Simulation summary

Crystal  Symmetry  System  Theory  Remark  Bond length r(H–N) in the defect centre [angstrom]  H···O distance from the defect H atom to the nearest acceptor it points toward [angstrom]
Si2N2O  Cmc21  P on Si's site next to interstitial H, charge -2, C1 symmetry  PBEsol at r2SCAN's lattice  may depend on the cell's size and k-points  1.129  1.483